Calculations on Zr₅CAs₃ in No. 193 with r²SCAN yield an enthalpy of formation of -1.1 eV atom⁻¹.
With r2SCAN+U, we obtain for Co₂LuKO₅ in No. 123 a largest atomic magnetic moment of 2.71 μ_B, a Js of 0.00 T and a FM stabilisation energy against the most favourable competing order of -366 meV per magnetic atom.
Calculations on Cd₂BaSb₂ in No. 164 with r²SCAN yield a net magnetic moment μ of 0.0 Bohr magnetons per atom.
With r²SCAN, we obtain for VLi₂O₂ in No. 164 a V/N of 9 Å^3/atom.